| Crystal | Space group | Case | Method | Remark | Surface energy [J/m²] |
|---|---|---|---|---|---|
| TiAgAl2 | I-4m2 | (100) surface, 5.8 Å film | r2SCAN | - | 1.69 |
| (110) Co4Pt3Pd2Ni surface | No. 123 | thickness t = 7.5 Å | EAM (force field) | - | 2.23 |
| MgTaIrZn | F-43m | (110) surface, 4.4 Å film | LDA | doubtful: it includes the strain energy of another functional's geometry | 1.80 |
| Pt2AuTe3 | P-3m1 | (0001) surface, 10.2 Å film | r2SCAN | - | 0.24 |
| Li6NCl3 | P-3m1 | (11-20) surface, 3.6 Å film | r2SCAN | - | 0.39 |
| (100) Sc3Zn7Ga2 surface | No. 12 | thickness t = 12.7 Å | MACE-MPA-0 (machine-learned potential) | - | 1.08 |
| Pd4SiP | I41/amd | (110) surface, 8.0 Å film | r2SCAN | - | 1.06 |
| (10-10) Hf3Ir2RhAl3 surface | No. 189 | thickness t = 6.2 Å | r2SCAN | - | 2.36 |
| (11-20) BaIrGa2 surface | No. 166 | thickness t = 4.3 Å | PET-OMat-S (machine-learned potential) | - | 0.65 |
| (100) NbWMo4 surface | No. 35 | thickness t = 9.5 Å | r2SCAN | - | 3.50 |
| (010) Ti5In surface | No. 38 | thickness t = 7.3 Å | HSE06 | doubtful: it includes the strain energy of another functional's geometry | 1.87 |
| (110) Ti2NbCN2 surface | No. 107 | thickness t = 10.7 Å | HSE06 | doubtful: it includes the strain energy of another functional's geometry | 1.48 |
| (11-20) ScZrPSe surface | No. 160 | thickness t = 7.3 Å | PBEsol | - | 1.46 |
| HfNbAg | P4/nmm | (100) surface, 6.8 Å film | PBEsol | - | 2.21 |
| (110) InGaBi2 surface | No. 122 | thickness t = 6.9 Å | LDA | doubtful: it includes the strain energy of another functional's geometry | 0.48 |
| (100) orthorhombic lanthanum yttriate surface | - | thickness t = 9.1 Å | HSE06 | - | 1.05 |
| (001) UMoC2 surface | No. 62 | thickness t = 5.5 Å | r²SCAN+SOC | doubtful: it includes the strain energy of another functional's geometry | 3.12 |
| (100) Ta4W surface | No. 87 | thickness t = 3.6 Å | r²SCAN+SOC | - | 3.10 |
| (001) NiBiSe surface | No. 198 | thickness t = 6.1 Å | r²SCAN+rVV10 | - | 0.69 |
| SrPt2GaGe | P4/nmm | (100) surface, 4.3 Å film | r2SCAN | - | 0.90 |
| thallous nitrite (TlNO2) | No. 152 | (10-10)-oriented surface, thickness t = 15.9 Å | HSE06 | doubtful: the cells may differ in a second way, such as a distortion that only some of them made, so their differences needn't come from the stated change | 0.04 |
| (11-20) Pt2PdNi3 surface | No. 156 | thickness t = 4.0 Å | PET-OMat-S (machine-learned potential) | - | 1.95 |
| (11-20) Ba2PdCuP2 surface | No. 187 | thickness t = 8.3 Å | GAM | doubtful: it includes the strain energy of another functional's geometry | 0.56 |
| (010) Rb2HOCl surface | No. 11 | thickness t = 8.8 Å | PBEsol | - | 0.22 |